Computed values

Crystal & Space group & Case & Theory & Remark & Result \\
\hline
AlH2Cp adsorbed on Al-terminated Al3Ti(110) & - & - & detailed balance with unit sticking on RPBE//rev-vdW-DF2 & the same calculation in rev-vdW-DF2 missed its lab check on binding energies & log10 of the desorption rate constant in s⁻¹ (200 °C) 4.6; log10 of the desorption rate constant in s⁻¹ (300 °C) 6.9; log10 of the desorption rate constant in s⁻¹ (400 °C) 8.5 \\
diamond cubic Si & Fd-3m & Al on Si's site next to interstitial Fe, charge 0, spin 3/2, about Cs symmetry & PBEsol on HSE06 geometries & - & net spin on all the Al atoms 0.08 electrons; net spin on all the Fe atoms 2.19 electrons; net spin on all the Si atoms 0.73 electrons \\
a-InGaZnO4 model prepared by cooling at 270 K/ps & - & O atom (bonded to 1 In, 1 Ga and 1 Zn; 3.46 Å from the defect) at interstitial H (charge -1; as a hydroxyl; nearest metals Zn at 2.5 Å, Ga at 2.6 Å, Zn at 2.6 Å, Ga at 2.8 Å and In at 2.8 Å) & r2SCAN & not checked against measurements; a learned potential made the glass; it may ionize in a larger cell; metals trap two of the electrons, and in HSE06 such forms are almost never as stable as charge +1; without the cell's charged background, about 0.2 eV higher per unit of positive charge; with the core hole its sign may differ & initial-state O 1s binding-energy shift (relative to its element's mean in the defect-free film) -0.21 eV; initial-state O 1s binding-energy shift (relative to the same atom without the defect) 0.04 eV \\
molybdenum disilicide & I4/mmm & freestanding 0.78-nm-thick (001)-oriented thin film, 6 atomic planes, both surfaces ending in Si 1.29 Å above the adjacent Mo plane as cut, ordered Cl overlayer adsorbed on the upper surface at a coverage of 9.7 atoms nm⁻² & r2SCAN & - & density of states at the Fermi level (per atom of the conductor) 0.420 states/(eV atom) \\
CH3F adsorbed on Ru/Si-terminated CsCl-type RuSi(110) & - & - & optB88-vdW//rev-vdW-DF2 & the same calculation in rev-vdW-DF2 missed its lab check & adsorption energy (negative if bound) -0.26 eV; formation energy (against CH4(g), HF(g) and H2(g)) 0.81 eV \\
second transition state for cleavage of the Si–O bond in the SiO2 cluster model Si(OH)3-OSiH3 by OH⁻ in water & - & 4 further explicit waters, etchant at 1 mol/L, associative path; at this point: Si-O breaks & ωB97M-V/SMD//B3LYP-D4 & - & Si-O Wiberg bond order (bond to the leaving group) 0.26; intrinsic atomic orbital charge on the central Si 1.88 e; intrinsic atomic orbital charge on the leaving O -1.03 e \\
decomposition of surface-bound NHNH to surface-bound NHN and hydrogen adatom on Mo(111) & - & - & harmonic transition-state theory on optB88-vdW//rev-vdW-DF2 & the same calculation in rev-vdW-DF2 missed its lab check on barriers & log10 of the forward rate constant in s⁻¹ (200 °C) 6.7; log10 of the forward rate constant in s⁻¹ (300 °C) 7.8; log10 of the forward rate constant in s⁻¹ (400 °C) 8.6; log10 of the backward rate constant in s⁻¹ (300 °C, per site at unit coverages) 2.4; log10 of the reaction probability per collision from the gas (300 °C) 0.0 \\
[MoO(O2)2(OH)(H2O)]- (solvent: water) & - & pentagonal bipyramidal, singlet, ligand bound by 4 O; ligand, in any protonation state: peroxide & ωB97M-V/SMD//B3LYP-D4 with 12 explicit outer waters & - & total intrinsic atomic orbital charge on the outer waters -0.12 e \\
2H-tungsten diselenide & - & Ba at the W position (Ba_W) & DD-RSH-CAM & a charge may not be stable & highest stable charge 1 e \\
OH-terminated α-cristobalite SiO2(101) bearing 4.9 single Si–OH groups per square nanometer & - & C atom (in C2H8AlHfO3; bonded to 3 H and Al; one of 2 alike) of the adsorbed product of the step Hf-O-H* + AlMe3 → Hf-O-AlMe2* + CH4 (earlier: HfCl4 binds at O-H and loses Cl as HCl, then H2O replaces the grafted group's Cl with OH, releasing HCl (three times)), adsorption density 0.61 nm⁻² & PBEsol ΔSCF on r2SCAN+rVV10 geometries & not checked against measurements; the product may have lower forms & core-level C 1s binding-energy shift (relative to C bonded to 3 H and Al in gaseous AlMe3) -0.45 eV \\
Pmn21-HfO2 (polar orthorhombic) as a freestanding (011) slab 8 cation layers thick & - & indexing cell: 3.4 × 5.1 × 3.8 Å, surfaces: bare, face naming: by as-cut polarization & r2SCAN+rVV10 & not checked against measurements; the film left that phase as it relaxed, and what it became depends on the search; the phase may yet survive in DFT; a lower form may have been missed & mean bond length in cation layer 1 (counted from the polarization's positive face) 2.104 Å; mean bond length in cation layer 2 (counted from the polarization's positive face) 2.122 Å; mean bond length in cation layer 3 (counted from the polarization's positive face) 2.121 Å; mean bond length in cation layer 4 (counted from the polarization's positive face) 2.122 Å; mean bond length in cation layer 5 (counted from the polarization's positive face) 2.122 Å; mean bond length in cation layer 6 (counted from the polarization's positive face) 2.121 Å \\
ditungsten carbide & P-31m & V_W–H complex, H coordinated by 3 W and 1 C, vacancy formation energy included, H referenced to H2 gas and removed W to elemental W & r2SCAN+rVV10 on rescaled r2SCAN geometries & not checked against measurements & solution energy (without zero-point energy) 1.40 eV; solution energy (with zero-point energy from r2SCAN) 1.46 eV \\
a-In-Ga-O (cation ratio In:Ga = 1:5) & - & O atom (bonded to 1 In and 2 Ga at 1.85 to 2.42 Å), quenched structure 1, no defects & r2SCAN with semicore states & such values missed their lab check; a learned potential made the glass; the sign means little, as η is near 1 & quadrupole coupling C_Q of ¹⁷O -3.46 MHz \\
gaseous Si(NH2)2⁺ & - & doublet, cation of: diamidosilicon & ωB97X-D3(BJ) & - & Hirshfeld charge on the Si atom 0.75 e; Hirshfeld charge on each amido ligand 0.13 e; Hirshfeld spin population on the Si atom 0.81; Hirshfeld spin population on each amido ligand 0.10 \\
wurtzite Al0.67Sc0.33N with 2.08% Mg and 2.08% Hf on the cation sublattice & - & stress-free, Al30Sc16HfMgN48 SQS supercell, one configuration, monodomain & r2SCAN+rVV10 & this method missed its lab check & piezoelectric constant d33 25.4 pm/V; piezoelectric constant d31 -9.1 pm/V; piezoelectric constant d15 -2.3 pm/V; piezoelectric constant d33,f of a clamped film (along c) 13.16 pm/V \\
Mo5As4 & I4/m & r2SCAN structure & PBEsol + Boltzmann transport with a constant mean free path & the same calculation in r2SCAN missed its lab check; so anisotropic that a polycrystal's value can lie far from the mean & apparent carrier density from the size of the mean Hall coefficient at 295 K 13.3 ×10²² cm⁻³; Hall mobility at 295 K per nm of mean free path 0.253 cm²/(V s) \\
a Ge dangling bond (backed by three Ge) near the interface of GeO2 on Ge(001) & - & 1.5 Å into the Ge from interface 2, total charge 0, reaction: Ge• + HF → Ge-F + H & LC-ωPBE & one path at one site in one model; the released atom ends up bonded, not free; the reactants have a lower arrangement; not checked against measurements & reaction energy (final less initial state) 0.37 eV \\
Ru(CO)4 adsorbed on Al-terminated RuAl(100) & - & - & detailed balance with unit sticking on r2SCAN+rVV10//rev-vdW-DF2 & the same calculation in rev-vdW-DF2 missed its lab check on binding energies & log10 of the desorption rate constant in s⁻¹ (200 °C) -15.3; log10 of the desorption rate constant in s⁻¹ (300 °C) -9.6; log10 of the desorption rate constant in s⁻¹ (400 °C) -5.6 \\
amorphous In-Ga-Zn oxide (In:Ga:Zn = 1:1:4) & - & Zn atom (bonded to 4 O at 1.93 to 2.04 Å), defect-free, quenched sample 1 & LAK on r2SCAN geometries & such values missed their lab check; a learned potential made the glass & quadrupole coupling C_Q of ⁶⁷Zn 15.5 MHz \\
non-crystalline Ta2O5 with 4.7 surface OH groups per square nanometer & - & reaction MoCl5 → MoCl4* + Cl* at a full inhibitor layer of (dimethylamino)trimethylsilane (bound by SiMe3(NMe2) + H* → SiC3H9* + C2H7N; 3.9 per nm²), less one molecule per cell,, 1.27 nm² supercell & r2SCAN+rVV10 & an unconfirmed saddle; one patch of a glass that a learned potential made; the slab has a lower form & Bader charge of the reacting Ta atom at the transition state 3.02 e; Bader charge of the reacting O atom at the transition state -1.19 e; Bader charge of the reacting Mo atom at the transition state 2.13 e; Bader charge of the reacting Cl atom at the transition state -0.53 e \\
non-crystalline Al2O3 with 7.2 surface OH groups per square nanometer & - & reaction [C4H12NSi]* + Mo(cht)(CO)3 → [C4H12NSi]Mo(cht)(CO)2* + CO (Mo(cht)(CO)3 = tricarbonyl(cycloheptatriene)molybdenum) at a full inhibitor layer of bis(dimethylamino)dimethylsilane (bound by SiMe2(NMe2)2 + H* → SiC4H12N* + C2H7N; 1.8 per nm²), less one molecule per cell,, 1.11 nm² supercell & optB88-vdW//r2SCAN+rVV10 & not checked against measurements; one patch of a glass that a learned potential made; the slab has a lower form & reaction energy (from the separated reactants to the separated products) 0.52 eV \\
a-In–Ga–Zn–O with cation ratio In:Ga:Zn = 10:1:1 & - & O atom (bonded to 2 In and 1 Zn; 2.80 Å from the defect) at an O vacancy holding one H (charge +1; as H on metal; the missing O was bonded to 3 In; nearest metals In at 2.1 Å, In at 2.3 Å, In at 2.4 Å, In at 2.9 Å and Zn at 3.2 Å) & r2SCAN & such values missed their lab check; a learned potential made the glass & quadrupole coupling C_Q of ¹⁷O 4.57 MHz; field-gradient asymmetry η 0.48 \\
a-In–Ga–Zn–O with cation ratio In:Ga:Zn = 5:1:3 & - & O atom (bonded to 1 Ga and 2 Zn; 3.51 Å from the defect) at interstitial H (charge +1; as a hydroxyl; nearest metals Ga at 2.4 Å, Zn at 2.5 Å, Zn at 2.6 Å, Zn at 3.1 Å and Ga at 3.2 Å) & r2SCAN & not checked against measurements; a learned potential made the glass; includes a lasting rearrangement of the glass; without the cell's charged background, about 0.2 eV higher per unit of positive charge; with the core hole its sign may differ & initial-state O 1s binding-energy shift (relative to its element's mean in the defect-free film) -0.30 eV; initial-state O 1s binding-energy shift (relative to the same atom without the defect) -0.11 eV \\
single H2O inserted into amorphous In-Ga-Zn oxide (1:3:2 cation ratio) as an intact molecule or an OH pair & - & at a site beside a void where it rests at charge 0 as two hydroxyls, with O bonded to Zn at 2.03 Å, Zn at 2.07 Å, In at 2.17 Å, and O bonded to Zn at 1.98 Å, Ga at 2.03 Å, Fermi level at the conduction band minimum, against water vapour & r2SCAN & a learned potential made the glass; not checked against measurements, and a related check on crystals missed; without dispersion; one site in one model; includes a lasting rearrangement of the glass & formation energy (charge 0) -1.22 eV \\
Si on Mo's site in a stack of monoclinic HfO2(010) between Mo(110) electrodes with 5.6 more O per nm² & - & in the electrode's outer plane at interface 1, at a site bonded to 9 Mo + 2 O, 9.4×10¹³ per cm² & HSE06 & one site in one model; includes another atom's leaving its site; includes a wider rearrangement of the stack; a hybrid's energy for a metal is a doubtful reference; not checked against measurements & formation energy at the electrode's Fermi level (against Si and bcc Mo) -0.86 eV \\
a-In–Ga–Zn–O with cation ratio In:Ga:Zn = 4:1:1 & - & O atom (neighbours Zn at 1.94 Å (which has 5 O), In at 2.04 Å (6 O), In at 2.05 Å (5 O); 3.16 Å from the defect) at an O vacancy (charge 0; the missing O was bonded to 3 In and 1 Zn; nearest metals In at 1.9 Å, In at 2.0 Å, In at 2.4 Å, Zn at 2.7 Å and Ga at 3.6 Å), spectrum broadened by 1 eV, photon energies calibrated using the experimental ZnO peak & r2SCAN with half a core hole & such values missed their lab check; a learned potential made the glass; it may ionize in a larger cell & peak energy of the O K-edge absorption (5th of 5 peaks) 543.2 eV \\
reaction Al(hfac)Cl2* → Al(hfac)Cl* + Cl* on Al-terminated θ-CuAl2(001) & - & hfac: hexafluoroacetylacetonate & rev-vdW-DF2 & this method puts whole depositions too far uphill & reaction energy (each species adsorbed separately) -0.17 eV \\
monoclinic (P21/c) HfO2 with Si on 6.25% of the cation sites, with the dopants filling adjacent cation planes in turn, normal to the polar phase's c axis & - & stress-free, Hf30Si2O64 cell & HSE06 & - & mean static permittivity (at fixed strain) 16.7; lowest principal static permittivity (at fixed strain) 14.2; middle principal static permittivity (at fixed strain) 16.7; highest principal static permittivity (at fixed strain) 19.1 \\
O2 on a distorted clean cubic TaN(100) surface & - & molecular adsorption, coverage 0.65 nm⁻² & rev-vdW-DF2 & the same calculation in r2SCAN+rVV10 missed its lab check; the thin slab distorts; the surface is metastable, as it has a lower form; at best metastable, as a reacted form is lower in r2SCAN+rVV10 & adsorption energy (negative if bound) -3.92 eV \\
reaction SiHN(C(CH3)(NCH3))(CH3)* → Me-amd* + SiH* on Sc/Si-terminated ScSi(010) (axes c < a < b) & - & Me-amd: N,N'-dimethylacetamidinate & rev-vdW-DF2 & this method missed its lab check; the program warned about an electronic state & activation barrier from the adsorbed reactant 0.04 eV \\
CO adsorbed on fluorinated β-Ga2O3(010) with 2.9 terminal and 8.7 bridging F per nm² & - & molecular adsorption, coverage 0.73 nm⁻² & r2SCAN+rVV10 & the surface is metastable, as it has a lower form & net Bader charge on the adsorbate 0.12 e; vacuum level shift on adsorption -0.39 eV \\
cleavage of the BBr–O bond in gas-phase BOBr & - & - & r2SCAN-D4//ωB97X-D3(BJ) & not checked against measurements & bond dissociation energy at 0 K 8.47 eV \\